{"formula": "CsK2BiF6", "sg": "R3", "xc": "r2SCAN", "electron effective mass [m0]": 1.51}
{"formula": "LiKSTe4", "sg": "I-4", "xc": "r2SCAN", "electron effective mass [m0]": 0.57}
{"formula": "SnCsH2Br", "sg": "Cm", "xc": "PBEsol", "electron effective mass [m0]": 0.52}
{"formula": "Ti2N2O", "sg": "Cmc21", "xc": "PBEsol", "electron effective mass [m0]": 0.92}
{"formula": "Mg3Hg4Se2Te5", "sg": "R3m", "xc": "HSE06", "electron effective mass [m0]": 0.06}
{"formula": "La2SeSCl2", "sg": "Pmn21", "xc": "HSE06", "electron effective mass [m0]": 0.62}
{"formula": "AlCdZnNaSe3S", "sg": "P1", "xc": "r²SCAN+D4", "electron effective mass [m0]": 0.19}
{"formula": "TiInAlZnO6", "sg": "R3", "xc": "r²SCAN+D3(BJ)", "remark": "doubtful", "electron effective mass [m0]": 2.39}
{"formula": "AlMgPSe", "sg": "R3m", "xc": "PBEsol", "electron effective mass [m0]": 0.38}
{"formula": "Cs4H4TeSSe2", "sg": "Cm", "xc": "r2SCAN", "electron effective mass [m0]": 0.47}
{"formula": "Al7P5Sb2", "sg": "R3m", "xc": "r²SCAN+SOC", "remark": "doubtful: the gap is so narrow that the bands may be inverted", "electron effective mass [m0]": 0.34}
{"formula": "ZnLiCsSe2", "sg": "I-4m2", "xc": "HLE17", "electron effective mass [m0]": 0.28}
{"formula": "Sr2TeI2", "sg": "P-3m1", "xc": "r²SCAN+rVV10", "electron effective mass [m0]": 0.49}
{"formula": "GaAg2BSe4", "sg": "I-4", "xc": "LDA", "electron effective mass [m0]": 0.09}
{"formula": "RbSbTe2", "sg": "R3m", "xc": "OFR2", "electron effective mass [m0]": 0.16}
{"formula": "Al2Te2BrI", "sg": "Cm", "xc": "rVV10", "remark": "doubtful", "electron effective mass [m0]": 0.36}